formula & symmetry & case & functional & result & lab value \\
\hline
Ga4Se3S & #1 & ordered, space group Cm, 39% unlike pairs & HSE06+D3 & calculated energy band gap 2.11 eV & - \\
CdZnTe2 & #115 & uniaxial strain ∥ [110]: +3% & TASK & calculated minimum direct band gap 2.002 eV & - \\
Ti2Al3Ir3 & #166 & - & PET-OMat-S (machine-learned potential) & atomic volume 15.0 Å³ per atom & - \\
MnAl6 & Cmcm & +1.2% shear strain between [001] and [100] & HISS & calculated energy band gap 0.00 eV & unstrained MnAl6 (Cmcm): band gap = 0 eV (metallic, no gap) \\
La4IrO7 & C2/m & -4.5% uniaxial strain along [010], other dimensions held & SevenNet-0 (machine-learned potential) & E_strain 23.15 meV atom⁻¹; σ (uniaxial, tension positive) -11.30 GPa & - \\
demicheleite-(Cl) (BiSCl) & Pnma & - & PBEsol+D3(BJ) & electron effective mass m* 0.70 m0 & - \\
FeIr2Zn & #166 & UUDD spin arrangement & DFT-PBEsol & mean nearest-neighbor separation 2.589 Å & - \\
CaCu2Ga & R-3m & - & r2SCAN+D4 & atomic volume 18.6 Å³ per atom & - \\
Ba3GeO & Pnma & - & PET-OMAD-S (machine-learned potential) & atomic volume 30.0 Å³ per atom & - \\
Cd7HgS6Se2 & #156 & - & DFT-r2SCAN & hole effective mass (harmonic mean over directions) 0.308 m0 & - \\
Sc2SbSe & #166 & - & RPA@r2SCAN & heat of formation -1.40 eV atom⁻¹ & - \\
ZnHgSe2 & #11 & - & r2SCAN+rVV10 & calculated energy band gap 0.74 eV & - \\